DFT results

When a Cl dopant on a S site in 1T-hafnium disulfide (space group P-3m1, #164) (1-in-18 replacement) is calculated with r2SCAN+D3(BJ), the lattice parameter a is 3.608 Å, the c lattice constant is 5.890 Å, the mean dopant-site bond length (CN = 3) is 2.669 Å and the relative change in volume per atom is -0.239 %.

We ran PBE0@PBE on a (001) slab of B1 silver chloride (5.4 Å thick film) and found that its ionization potential is 7.21 eV. In experiments on AgCl (Fm-3m), the ionisation energy is 6 eV (photoemission threshold).

When the (110) surface of Cd2SSe (space group P4/mmm) (11.1 Å film) is calculated with PET-OMAD-S (machine-learned potential), the specific surface energy is 0.28 J m⁻².

When SnSi2S6 (space group C2) is calculated with PBE+D3, the ΔHf is -0.65 eV atom⁻¹.

We ran LDA on LaSi2NbO8 (space group I-4m2, #119) and found that its Hill shear modulus is 71.26 GPa, its E_VRH is 191.2 GPa, its stiffness matrix element C11 is 370.3 GPa, its stiffness matrix element C12 is 56.72 GPa, its stiffness matrix element C13 is 131.7 GPa and its stiffness matrix element C33 is 457.4 GPa.

When a (010) slab of Ga3AlP2As2 (space group Cm, #8) (8.0 Å thick film) is calculated with MACE-MPA-0 (machine-learned potential), the specific surface energy is 0.65 J m⁻².

When diamond-cubic Ge (space group Fd-3m) is calculated with rSCAN, the computed band gap is 0.29 eV.

We ran r²SCAN on a (010) slab of Mg2CdZn2Te5 (space group Imm2, #44) (6.7 Å thick film) and found that its specific surface energy is 0.35 J m⁻².